Simulation summary

orthorhombic CoFe (Pmm2) by rSCAN → electronic density of states near the Fermi level (within about 0.2 eV) 0.575 states/eV per atom, spin polarization near the Fermi level -57.50 %, maximum local spin moment 2.893 Bohr magnetons; vs experiment: CoFe (Pm-3m): ordered moment 2.9 μB (for Fe)
orthorhombic Sb3InO4S2 (Amm2), at 8 GPa by PET-OMat-S (machine-learned potential) → volume per atom 15.0 A^3/atom
triclinic Na4CuPdF8 (P-1), +1.6% biaxial strain in the (100) plane by HSE06 → magnetization M 0.07 Bohr magnetons per atom
monoclinic SnSSe (Cm), Cm order with 50% unlike pairs by PBE+D3(BJ) → formation energy from the elements -0.44 eV per atom
hexagonal SiC (silicon carbide) (P63/mmc), -2% uniaxial strain along [11-20] by PW91 → calculated VBM–CBM gap 0.00 eV; vs experiment: unstrained SiC (6H, P63mc): band gap 3.0 eV (indirect)
monoclinic ordered Hf0.5Zr0.25Ti0.25Si (Pm), +0.75% biaxial strain in the (100) plane by PBEsol → a-axis length 5.155 angstrom, unit-cell parameter b 3.756 angstrom, c-axis lattice parameter 6.826 angstrom, mass density 7.644 g/cm3, mean distance to the closest neighbouring atom 2.555 angstrom, min. Hf–1NN distance 2.650 angstrom
cubic NbCo2Ge (Fm-3m), at 8 GPa by PBEsol → magnetization M 0.39 Bohr magnetons per atom
trigonal Li2RhInO4 (P-3m1) by PBEsol → mass density 4.924 g/cm3, mean distance to the closest neighbouring atom 1.854 angstrom, a-axis length 3.215 angstrom, c-axis lattice parameter 11.14 angstrom, average In-site bond length (6 nearest neighbors) 2.175 angstrom
PtNiSi (F-43m), at 10 GPa by MACE-MPA-0 (machine-learned potential) → volume per atom 14.0 A^3/atom
monoclinic ordered CdBiS2I0.5Br0.5 (Cm), +3.6% biaxial strain in the (001) plane, other dimensions held by optB88-vdW → reciprocal of the direction-averaged inverse hole effective mass 0.982 m_0
monoclinic ordered W0.5Mo0.5Si2 (P2), +4.5% uniaxial strain along [100] by PET-OMat-S+D3(BJ) (machine-learned potential) → volume per atom 13.5 A^3/atom
tetragonal RuPd2NiGe2 (P-4m2) by WC → electronic density of states near the Fermi level (within about 0.2 eV) 0.786 states/eV per atom